First-principles data

Formula; Space group; System; Method; Remark; Substitution energy [eV]
beta-silver aluminium oxide; -; B_{Al} center, site fraction 1/8; r2SCAN meta-GGA; doubtful; 2.18
Mo5Nb4; I4/mmm; Zr_{Nb} center, site fraction 1/12; r2SCAN+rVV10+SOC; doubtful: it includes the strain energy of another functional's geometry; 0.46